First-principles data

compound, system, method, remark, result
amorphous HfO2 surface bearing 6.7 OH groups per nm², "reaction O-H* + MoCl5 → O-MoCl4* + HCl, 1.19 nm² cell", rev-vdW-DF2//r²SCAN+rVV10, r2SCAN+rVV10 missed its lab check on barriers; one patch of a glass that a learned potential made; the saddle may be that of another motion, transition-state energy referenced to the reactants at infinite separation -1.63 eV
uncovered (111) face of copper, "C atom (bonded to H and 2 C; one of 3 alike) of intact adsorbed benzaldehyde, coverage 1.14 per nm²", r²SCAN on r²SCAN+rVV10 geometries, -, "ground-state partial charge on C from Bader analysis -0.17 e; QTAIM charge of C in the presence of the core hole, including the hole's charge -1.26 e; increase in the adsorbate's Bader electron population with the core hole (an overestimate of the charge transfer) 0.90; range of initial-state C 1s core-level shifts among like atoms (max − min) 0.17 eV"